Q: What does r²SCAN+rVV10 give for Cu2 Hg1 Se2 Si1 Te2 (C2)?
A: The highest principal lattice thermal conductivity (LTC) at 300 K from an r2SCAN phonon BTE calculation is 1.74 W/mK.

Task: estimate the r²SCAN+rVV10 result for the (201) face of Bi1 In1 Se1 (Pnma).
Answer: surface energy 0.6 J/m²

Task: estimate the the bands' velocities (r²SCAN, with PBEsol's spin-orbit correction) result for zirconium tin carbide MAX phase.
Answer: r2SCAN plasma energy including any spin-orbit correction 4.86 eV

Q: What does r²SCAN+rVV10 give for Er1 Na1 O6 Ti2 (Pmn2₁)?
A: The maximum thickness-mode coupling k_t² for longitudinal bulk acoustic waves is 15.4 %, the piezoelectric charge coefficient d_33 along the direction of its maximum is 37.5 pC/N, the largest e_33 over all crystal orientations is 5.42 C/m2, the largest thin-film transverse piezoelectric coefficient e31,f is 5.73 C/m2, the largest g_33 over all crystal orientations is 44.4 mV m/N and the (e31,f²/ε)_max is 42.4 GPa.

Q: What does Boltzmann equation in r²SCAN give for Ru2 Sc7 Te2 (Imm2) (remark: without scattering by electrons or spins; metallic, and in good metals electrons carry most of the heat; the lattice part leaves out scattering by electrons, so may be too high)?
A: The anisotropy factor κ_lat(max)/κ_lat(min) at T = 300 K from the BTE with the r2SCAN meta-GGA is 1.31, the smallest eigenvalue of the κ_L tensor at 300 K (r2SCAN-BTE) is 1.66 W/mK, the BTE-calculated mean phonon thermal conductivity κ_ph at 300 K using the r²SCAN functional is 1.88 W/mK and the r2SCAN orientationally averaged lattice thermal conductivity κ_lat for 20 nm grains at 300 K is 0.946 W/mK.

Task: estimate the r²SCAN+U result for Mn1 Nd4 Ni3 O12 (P1̄).
Answer: volume 11 Å³/atom

Task: estimate the r2SCAN result for pseudobrookite ferric titanate.
Answer: total magnetic moment per atom 0.0 μ_B/atom

Task: estimate the r²SCAN+rVV10 result for Rb1 Sc3 Te4 (P6₃/mmc).
Answer: crystallographic density D_x 5.19 g/cc, E_hull (compound itself excluded from the hull) 37 meV per atom, atomization energy per atom 4.29 eV atom⁻¹ and N(E_F) 0.54 per eV per atom

Task: estimate the r²SCAN+U result for Cr1 Mg30 Mn1 O32 (P4/mmm).
Answer: phonon mean free path at 50% cumulative lattice thermal conductivity at 300 K (BTE, r2SCAN+U) 321.8 nm and r2SCAN+U BTE 4ph share of heat-carrying phonon scattering at T = 300 K 3.0 %

Q: What does r²SCAN+rVV10 give for As1 In3 S6 (P1̄)?
A: The crystallographic density D_x is 4.47 g/cc, the E_hull (compound itself excluded from the hull) is 36 meV per atom and the atomization energy per atom is 3.53 eV atom⁻¹.

Q: What does HSE06 give for Br9 K2 Nb3 (C2/m)?
A: The formation energy is -1.3 eV atom⁻¹.

Q: What does r2SCAN give for the (111) face of germanium diselenide (GeSe₂) (Fdd2)?
A: The surface energy is 0.1 J/m².

Q: What does linear response in r²SCAN give for B2 ruthenium aluminide (Pm3̄m) (spin-orbit: if heavy)?
A: The electron-phonon coupling strength from r²SCAN with any correction for spin-orbit interaction is 0.38.

Task: estimate the r2SCAN result for Ga1 N2 Ti3 (P6₃/mmc).
Answer: elastic shear modulus 128 GPa and Young's modulus 315 GPa

Task: estimate the r²SCAN+U with the gap of HSE06, with independent particles result for Ca2 Co3 O8 (P1̄).
Answer: thin-film extinction coefficient (k) at λ = 365 nm 0.66 and thin-film refractive index (n) at λ = 365 nm 3.15

Task: estimate the HSE06 result for Li2 Mn3 O7 (P1̄).
Answer: calculated E_g^dir 3.56 eV